Simulation summary

[r2SCAN+rVV10] PdGa(111)/Y2SiO5(10-1) interface (remark: this method failed a lab check: work of separation): work of separation = 1.03 J/m²
[r2SCAN+rVV10 with HSE06 band edges] AlP(110) covered by Ba2Bi2O5(10-1): valence offset (film less substrate) = 0.44 eV, conduction offset (film less substrate) = 0.90 eV
[DFT-r2SCAN] amorphous HfSiO4 with a crystalline RuW overlayer (remark: a learned potential made the glass): work function of the parted electrode = 4.794 eV, unrelaxed work of separation = 1.789 J/m²
[r2SCAN+rVV10] Amm2 BaTiO3(010) on F-43m BP(110): work of separation = 1.57 J/m², shortest distance across = 1.45 Å, interface dipole = -1.79 eV